First-principles data

r²SCAN run on Co2Pt5Ni3Si5 in R3m finished: cell length a = 3.745 Å, lattice constant c = 52.70 Å, crystallographic density Dx = 10.97 g/cm³, mean NN distance = 2.381 Å
HSE06 run on Fe3PtNi12 in P4/mmm, #123 finished: calculated electronic band gap = 0.00 eV
PBEsol run on Sc2MnIr2NiAl2 in P-4m2 finished: lowest Γ-point phonon frequency excluding acoustic modes (imaginary reported as negative) = 97.41 1/cm
r2SCAN+rVV10 run on HfRuIn5 in P4/mmm, #123 finished: V/N = 21.2 Å3/atom
r²SCAN run on InSbTe2 in Imma finished: V/N = 31.3 Å3/atom
PBEsol run on CdF2, sheet finished: mean 2D Young's modulus = 39.61 N/m
r²SCAN run on CoNiV4Se8 in P-1, #2, under 5 GPa pressure finished: distance from Ni to its farthest first-shell neighbor = 2.471 Å, ΔV/V0 = -4.732 %
HSE06 run on MgSnSi2O6 in R-3 finished: calculated lowest direct bandgap = 3.815 eV
vdW-DF run on Sr4AgCu3 in Pmm2, #25, uniaxial [100] strain of +1% finished: DOS within ~0.2 eV of EF = 0.545 states/eV per atom
HSE06 run on Nb3Ru6AlAg2 in Immm, #71 finished: V/N = 14.9 Å3/atom
WC run on ordered K0.25Rb0.75LiTe in I4mm, #107, (001) in-plane biaxial strain of -1.5% (remark: doubtful) finished: harmonic average of the effective mass of holes over crystal directions = 0.737 m₀
PET-MAD-S 1.6 (machine-learned potential) run on Y5ScZn6 in Immm, #71 finished: lowest Γ-point phonon frequency excluding acoustic modes (imaginary reported as negative) = 54.44 1/cm